monoclinic Co<sub>2</sub>V<sub>2</sub>O<sub>7</sub> in C2/m | PBE | largest local moment: 2.40 μ_B | magnetisation μ<sub>0M</sub>: 0.00 T | ferromagnetic stabilization energy relative to the lowest competing magnetic order: -11 meV per magnetic atom
La2Ni3Zn14 in R-3m | r2SCAN | formation enthalpy: -0.33 eV/atom